DFT results

AgBSe2 (#15); r2SCAN+D4; mean electron mass 0.43 electron masses
GaAuK2F6 (#12); HSE12s; mean electron mass 0.86 electron masses
wurtzite cadmium(II) telluride, -1.6% biaxial strain in the (10-10) plane; GLLB-SC; mean electron mass 0.09 electron masses [expt.: unstrained CdTe (F-43m): electron mass 0.11 m_e (298 K)]
C4H8N2O4 (#12); r2SCAN+D3(BJ) (remark: doubtful); mean electron mass 1.80 electron masses
Ca3Al3Ge2NbO14 (P321), on the lattice of Ca3Al3Si2NbO14; DFT-PBEsol (remark: doubtful); mean electron mass 2.07 electron masses
NaBaHgBi (F-43m); hybrid DFT (HSE06) (remark: doubtful); mean electron mass 0.43 electron masses
ScIn2B2N5 (#160), on the lattice of In2GaB2N5; MS0; mean electron mass 0.30 electron masses
HfAg2Cs2S4 (#21); DFT-PBEsol; mean electron mass 0.34 electron masses
K4InBrCl4 (Cm), +2.4% biaxial strain in the (001) plane; SOGGA (remark: doubtful); mean electron mass 0.68 electron masses
Sr3WO6 (Fm-3m), at 3 GPa; DFT (LDA); mean electron mass 0.72 electron masses
C12H10Cl2HgN2O4 (#2), -4.5% biaxial strain in the (001) plane, other dimensions held; rVV10; mean electron mass 4.07 electron masses
MgCdPb2O4 (Pmm2), on the lattice of MgCdSn2O4; TASK; mean electron mass 0.54 electron masses
C3H12AlN (#160); optB88-vdW; mean electron mass 1.80 electron masses
InGaZnO4 (R3m), +1.5% biaxial strain in the (10-10) plane, other dimensions held; DFT (r2SCAN); mean electron mass 0.21 electron masses [expt.: unstrained InGaZnO4 (amorphous): electron mass 0.34 m_e]
P3Cl14Br (#87), -3% uniaxial strain along [110], other dimensions held; hybrid DFT (HSE06); mean electron mass 0.68 electron masses
NbRb3Te4 (#217); BEEF-vdW; mean electron mass 0.86 electron masses